compound; case; method; theoretical band-gap energy [eV]
NiO2; sheet, +3% biaxial strain in its plane; WC; 1.04